DFT results

Crystal  Symmetry  Case  Method  Remark  Result  measured
Au$_{3}$HfPd$_{2}$  #12  (0 1 0) surface  DFT (r2SCAN)  -  specific surface energy 1.39 J m-2  -
Ni$_{9}$O$_{14}$  #146  -  r2SCAN+U  -  volume per atom 9.1 Å³/atom  -
CdCuS$_{4}$SiTl  #144  temperature: 300  Boltzmann equation in PET-MAD, on a structure that the potential relaxed and DFT didn't  -  average κ$_{L}$ at 300 K (MLIP, BTE) 0.68 W m-1 K-1; maximum directional lattice thermal conductivity κ$_{lat}$ at T = 300 K (BTE with MLIP force constants) 0.75 W m-1 K-1; Boltzmann-transport lattice thermal conductivity κ$_{l}$ along the poorest-conducting direction at 300 K from a machine-learned force field 0.65 W m-1 K-1; highest-to-lowest directional ratio of lattice thermal conductivity κ$_{l}$ at 300 K obtained by solving the BTE with a machine learning potential (MLP) 1.16; κ$_{L}$,avg (300 K, isotopically pure, BTE, MLIP) 0.69 W m-1 K-1; mode-averaged relative phonon linewidth ⟨Γ/ω⟩ (MLFF + BTE, 300 K) 6.23 %  -
CaN$_{2}$Sn  #122  -  r2SCAN+rVV10  -  density 5.00 g/cc; cohesive energy 4.43 eV/atom  -
wurtzite magnesium telluride  -  carriers: holes  PBEsol, with HSE06's band energies  -  mobility of holes along the most favourable axis, computed using full matrix elements 31 cm² V⁻¹ s⁻¹; basal-plane hole mobility (tetragonal, trigonal or hexagonal crystal) 26 cm² V⁻¹ s⁻¹; hole mobility μ$_{h}$ along the tetragonal, trigonal or hexagonal c axis 31 cm² V⁻¹ s⁻¹; μ(m*$_{DOS}$/m$_{0}$)^(3/2) for holes 54 cm² V⁻¹ s⁻¹; hole momentum relaxation time 18 fs; absolute value of the Seebeck coefficient S at p = 10¹⁸ cm⁻³ (p-type, same model) 510 μV K⁻¹  -
Be$_{4}$HgI$_{10}$  #82  -  DD-RSH-CAM with spin-orbit coupling  -  calculated DD-RSH-CAM direct–fundamental gap difference E$_{g}$,dir − E$_{g}$ 0.05 eV  -
AlInO$_{3}$  #194  -  DFT (r2SCAN)  -  lattice thermal conductivity along the most conductive direction at 300 K (BTE, r2SCAN) 30.14 W m-1 K-1; r2SCAN gain in phonon thermal conductivity at 300 K with all elements monoisotopic 0.2 %  -
CaCo2GeO6  R-3  -  r2SCAN+rVV10  -  net magnetization 0.00 μB/atom  -
Ag$_{3}$Cd$_{2}$In  #164  -  DFT (r2SCAN)  -  shear modulus μ 19 GPa; Young's modulus E 52 GPa  -
Bi2VTe4  R-3m  -  r2SCAN+rVV10  without LO-TO splitting  highest optical phonon frequency at Γ 178 cm^-1  -
In3GaO6  R-3  -  PBEsol, with HSE06's band energies  -  acoustic-mode share of the resistance to electron transport, to the nearest 5 percent 0.00 %; electron transport relaxation time τ$_{e}$ 63 fs; best-axis electron mobility from a full-matrix-element calculation 480 cm² V⁻¹ s⁻¹; abs(S) at n$_{e}$ = 10¹⁸ cm⁻³ (same model) 260 μV K⁻¹; n-type density-of-states effective mass from HSE06 bands 0.23 m_0; in-plane (basal) mobility of electrons in a uniaxial crystal 480 cm² V⁻¹ s⁻¹  -
HfO$_{9}$Sr$_{3}$V$_{2}$  #164  (10-10) surface  DFT (r2SCAN)  -  specific surface energy 0.92 J m-2  -
BF$_{5}$Mn  #15  -  r2SCAN+U  -  highest magnetic moment on any atom 4.12 μB; magnetization 0.00 T; energy of the lowest non-ferromagnetic order relative to the ferromagnetic state -11 meV per magnetic atom  -
magnesium molybdate (MgMoO$_{4}$)  #214  -  r2SCAN+U  -  formation energy from the elements -2.33 eV/atom  MgMoO4 (C2/m): formation enthalpy = -329.9 kcal/mol (298 K)
SiTa$_{2}$V$_{3}$  #194  -  DFT (r2SCAN)  -  net magnetization 0.00 μB/atom  -
Re2GaAlSi2  P4mm  -  HSEsol  -  volume per atom 13.2 Å³/atom  -